1. Ta<sub>2</sub>O<sub>4</sub>(TeO<sub>3</sub>) (space group No. 5): r2SCAN+D4 ρ<sub>calc</sub> 7.56 g/cm³, decomposition energy (negative if stable) 65 meV/atom